First-principles data

GGA-PBEsol gives the (100) surface of ScTaO4 (I-4m2) (3.9 Å film) a surface energy γ of 0.73 J m-2.
r²SCAN gives the Al_In defect in wurtzite indium nitride (P6_3mc) (substituted fraction x = 1/18) a length of lattice vector a of 3.524 Å, a unit cell dimension c of 5.689 Å, an average bond length at the dopant site (4 nearest neighbors) of 1.933 Å and a relative change in mean atomic volume of -2.179 %.